Simulation summary

| Formula | Case | Functional | Remark | Result |
|---|---|---|---|---|
| pristine Re(0001) surface | etch step CCl4(g) → CCl3 (on 2 Re) + Cl (on 3 Re), where the CCl3 is held only through its Cl, with no bond from its C to the surface (CCl4 breaking its C-Cl bond), surface area of 1.05 nm² per cell | rev-vdW-DF2//r2SCAN+rVV10 | not checked against measurements | ΔE of the same dissociation (separated reactants → most stable product found, not necessarily bonded as written) -3.43 eV |
| fluorinated wurtzite ZnO(0001) (5.6 bridging F nm⁻²) | etch step *ZnF + HCl(g) → *ZnF-Cl + H (on 1 F), where Cl is shared with Zn (HCl splitting its H-Cl bond), one Zn whose initial neighbour distances are O 1.93, O 1.93, O 1.94, F 2.07 Å, in a 1.08 nm² cell | RPBE//r2SCAN+rVV10 | not checked against measurements; other bonds change too; the polar slab has an unscreened field | energy of the same dissociation from the separated reactants to its lowest product found, which may be bonded otherwise than in the equation -0.66 eV |